Computed values

Bi$_{2}$Te$_{2}$S(0001) on HfS$_{2}$(0001) by r2SCAN+rVV10 → work of interfacial separation 0.244 J m-2, shortest film–substrate distance 3.59 Å, interface dipole Δ -0.154 eV
PtSe$_{2}$(0001) on Sb$_{2}$Te$_{3}$(0001) by r2SCAN+rVV10 (remark: this method failed a lab check: work of separation) → work of interfacial separation 0.274 J m-2
hexagonal La(0001) on PtIn$_{2}$(111) by r2SCAN+rVV10 → work of interfacial separation 2.26 J m-2, shortest film–substrate distance 3.04 Å, contact potential difference -0.970 eV
RuAl$_{2}$(001) on CdTe(111)B, lattice match 2 by r2SCAN+rVV10 → work of interfacial separation 1.31 J m-2, shortest film–substrate distance 2.45 Å, interface dipole Δ 0.404 eV
Al(100) on Ni$_{3}$Se$_{2}$(10$\bar{1}$1), lattice match 2 by r2SCAN+rVV10 → work of interfacial separation 1.67 J m-2, shortest film–substrate distance 2.32 Å, contact potential difference -0.289 eV
ZrSe$_{3}$(001) on Ca$_{2}$Ga$_{2}$O$_{5}$(010) by r2SCAN+rVV10 → work of interfacial separation 0.378 J m-2, shortest film–substrate distance 2.83 Å, interface dipole Δ -0.656 eV
Zr$_{9}$S$_{2}$(001) on CoSi$_{2}$(111) by r2SCAN+rVV10 → work of interfacial separation 4.20 J m-2, shortest film–substrate distance 2.53 Å, contact potential difference -1.56 eV
I4/mmm In(101) on Fm-3m YP(100), fit 2 by r2SCAN+rVV10 → work of interfacial separation 0.921 J m-2, shortest film–substrate distance 2.71 Å, contact potential difference -0.00640 eV
As$_{2}$Te$_{3}$(001) on Sr$_{2}$GeSe$_{4}$(010) by r2SCAN+rVV10 → work of interfacial separation 0.390 J m-2, shortest film–substrate distance 2.62 Å, interface dipole Δ 0.957 eV
PdCu$_{3}$(100) on AgYTe$_{2}$(001) by r2SCAN+rVV10 (remark: this method failed a lab check: work of separation) → work of interfacial separation 1.53 J m-2
K$_{2}$SO$_{4}$(100) on WSe$_{2}$(0001) by r2SCAN+rVV10 → work of interfacial separation 0.189 J m-2, shortest film–substrate distance 3.31 Å, interface dipole Δ -0.205 eV
cubic HfO$_{2}$(110) on AlGaN$_{2}$(100) [wurtzite (11-20)], lattice match 2 by r2SCAN+rVV10 → work of interfacial separation 2.16 J m-2, shortest film–substrate distance 1.78 Å, interface dipole Δ -1.62 eV
I-42d CuAlTe2(110) on R-3m KSmS2(10-14) by r2SCAN+rVV10 → work of interfacial separation 0.479 J m-2, shortest film–substrate distance 2.30 Å, interface dipole Δ 1.90 eV
CoSi$_{2}$(110) on α-W(110), lattice match 2 by r2SCAN+rVV10 → work of interfacial separation 4.81 J m-2, shortest film–substrate distance 2.50 Å, contact potential difference -0.0108 eV
Ba$_{3}$GeO(010) on cubic LaAlO$_{3}$(100) by r2SCAN+rVV10 → work of interfacial separation 2.49 J m-2, shortest film–substrate distance 1.97 Å, interface dipole Δ 0.698 eV
I-42d AgInSe2(110) on Fm-3m CsF(110) by r2SCAN+rVV10 → work of interfacial separation 0.618 J m-2, shortest film–substrate distance 2.08 Å, interface dipole Δ 2.20 eV
Li(110) on TbZn(110) by r2SCAN+rVV10 → work of interfacial separation 1.48 J m-2, shortest film–substrate distance 2.78 Å, contact potential difference -0.460 eV
Au(111) on Sr$_{2}$ZnN$_{2}$(001), lattice match 3 by r2SCAN+rVV10 (remark: this method failed a lab check: work of separation) → work of interfacial separation 1.17 J m-2
Ta$_{2}$N(11$\bar{2}$$\bar{1}$) on BeSiN$_{2}$(100) by r2SCAN+rVV10 (remark: this method failed a lab check: work of separation) → work of interfacial separation 3.10 J m-2
Sr$_{3}$SnO(100) on ZrN(100) by r2SCAN+rVV10 → work of interfacial separation 1.14 J m-2, shortest film–substrate distance 2.75 Å, contact potential difference 1.33 eV
P6/mmm NdGa2(10-11) on Fm-3m Cu(111), fit 2 by r2SCAN+rVV10 → work of interfacial separation 2.52 J m-2, shortest film–substrate distance 2.40 Å, contact potential difference -1.04 eV
Rb$_{2}$S(110) on CuGaSe$_{2}$(110) by r2SCAN+rVV10 → work of interfacial separation 0.763 J m-2, shortest film–substrate distance 2.21 Å, interface dipole Δ -2.21 eV
I4/mmm In(001) on P6/mmm NbB2(11-20), fit 3 by r2SCAN+rVV10 → work of interfacial separation 2.00 J m-2, shortest film–substrate distance 2.39 Å, contact potential difference -0.779 eV
In(001) on TaSb$_{2}$(20$\bar{1}$) by r2SCAN+rVV10 → work of interfacial separation 1.13 J m-2, shortest film–substrate distance 2.92 Å, contact potential difference -0.872 eV
Ir$_{3}$Si(001) on Mg(0001), lattice match 4 by r2SCAN+rVV10 → work of interfacial separation 4.09 J m-2, shortest film–substrate distance 2.53 Å, contact potential difference 1.37 eV
HfMo$_{2}$(100) on TiO$_{2}$(112) [I4$_{1}$/amd] by r2SCAN+rVV10 (remark: this method failed a lab check: work of separation) → work of interfacial separation 2.99 J m-2
I41/amd Sn(101) on P4/mmm TiAl(101), fit 3 by r2SCAN+rVV10 → work of interfacial separation 2.19 J m-2, shortest film–substrate distance 2.74 Å, contact potential difference 0.0461 eV
P-43m Cu3VS4(110) on P-43m Cu3TaS4(110), fit 2 by r2SCAN+rVV10 → work of interfacial separation 1.69 J m-2, shortest film–substrate distance 2.27 Å, interface dipole Δ -0.0499 eV
Sb(0001) on Pd(111), lattice match 3 by r2SCAN+rVV10 → work of interfacial separation 2.33 J m-2, shortest film–substrate distance 2.51 Å, contact potential difference -1.30 eV
rhombohedral InSe(0001) on BeSe(111)A, lattice match 2 by r2SCAN+rVV10 → work of interfacial separation 0.245 J m-2, shortest film–substrate distance 3.17 Å, interface dipole Δ -0.0250 eV
Ta$_{2}$Si(101) on Cu(111), lattice match 3 by r2SCAN+rVV10 → work of interfacial separation 3.45 J m-2, shortest film–substrate distance 2.30 Å, contact potential difference -0.881 eV
hexagonal CdSe(0001)A on WSe$_{2}$(0001) by r2SCAN+rVV10 → work of interfacial separation 0.323 J m-2, shortest film–substrate distance 3.35 Å, interface dipole Δ 0.335 eV